Simulation summary

| crystal | symmetry | theory | result |
|---|---|---|---|
| CdMnCl4 | R-3m | r²SCAN+U+rVV10 | Mn atomic magnetic moment μ(Mn) 4.52 μB |
| Sr3In2Sn2 | C2/m | r2SCAN | electric field gradient (EFG) V_zz at indium nuclei -2.10 ×10²¹ V/m²; EFG asymmetry parameter η at the In site 0.80; absolute value of eQV_zz/h at the indium nucleus 39.2 MHz; position of the highest-frequency peak in the indium NQR spectrum 6.19 MHz; electric field gradient (EFG) V_zz at tin nuclei 15.4 ×10²¹ V/m²; EFG asymmetry parameter η at the Sn site 0.68 |
| VFeP | P2_1/m | r2SCAN | V-3d N(E_F) per eV per V atom 0.49; Fe-3d N(E_F) per eV per Fe atom 0.38; P-3p N(E_F) per eV per P atom 0.025 |
| NaPF6·H2O | Pnna | r2SCAN | electric field gradient (EFG) V_zz at sodium nuclei -0.68 ×10²¹ V/m²; EFG asymmetry parameter η at the Na site 0.81; absolute value of eQV_zz/h at the sodium nucleus 1.72 MHz; position of the highest-frequency peak in the sodium NQR spectrum 0.949 MHz; electric field gradient (EFG) V_zz at hydrogen nuclei 4.14 ×10²¹ V/m²; EFG asymmetry parameter η at the H site 0.11 |
| Pd8Bi | I4/mmm | r2SCAN | imaginary part of the dielectric constant due to interband transitions at 3 eV 10; imaginary part of the dielectric constant due to interband transitions at 5 eV 5.2 |
| In2(TeO3)3 | Pnma | r²SCAN + spin-orbit coupling | valence-band spin-splitting energy 0.00 meV; VB spin-splitting coefficient α 0.00 eV Å; spin-splitting energy ΔE (CB) 0.00 meV; conduction-band spin-splitting coefficient α 0.00 eV Å |
| Rb2Li2ThSe4 | C2/m | r²SCAN+rVV10 | calculated bandgap energy 2.59 eV |
| C9H15F3O3 | P6_3 | r²SCAN + spin-orbit coupling | valence-band spin-splitting energy 1 meV; spin-splitting energy ΔE (CB) 0.00 meV |